First-principles data

HSEsol gives monoclinic Li4InVO6 (#8) a calculated E_gap of 4.01 eV.
GGA-PBEsol predicts that monoclinic Si3GeO8 (#5) has a CBM effective mass of 0.59 m0.
DFT-LDA gives a two-dimensional structure of monoclinic ZrTiSe4 (#10) (thickness 1 layer) (remark: doubtful) a work function φ of 5.55 eV.
r²SCAN predicts that the (010) surface of LaTaO4 (P2/c) (17.0 Å film) has a conduction band minimum below the vacuum level of 2.63 eV.
r²SCAN gives Ta2Nb4CN2 (C2) a theoretical density of 10.50 g/cm3, an average nearest-neighbor distance of 2.165 Å, a lattice constant a of 5.331 Å, a cell parameter along the b axis of 9.253 Å, a cell length c of 4.960 Å and a conventional unit-cell parameter β of 90.09 degrees.
GGA-PBEsol gives the (111) surface of K (Im-3m) (7.5 Å film) a surface energy per unit area of 0.14 J m-2. When K (bcc, Im-3m) is measured, the mean surface energy is 0.149 J/m².
GGA-PBEsol gives a (10-11)-oriented rhombohedral Sn4As3 surface (#166) (3.5 Å thin film) a work function φ of 4.41 eV.
r²SCAN predicts that neutral N at an interstitial site (N(i)) in trigonal NbSi2 (#153) (Nb-rich limit, 27-atom supercell) (remark: doubtful: it includes the strain energy of another functional's geometry) has a ΔE_f of 1.32 eV.
WC gives a (001)-oriented cubic PbBi surface (#225) (12.8 Å thin film) (remark: doubtful: it includes the strain energy of another functional's geometry) a surface energy per unit area of 0.25 J m-2.
revTPSS predicts that monoclinic Nb2AsP (#7) has a calculated energy gap between occupied and unoccupied states of 0.000 eV.
GGA-PBEsol gives a (11-20)-oriented O3-type NaCrS2 surface (3.5 Å thin film) a total magnetic moment per atom of 0.75 μ_B/atom.
GGA-PBEsol gives orthorhombic Cs3VCr2F12 (#38) a Cr–neighbour distance averaged over the 6 closest atoms of 1.914 Å.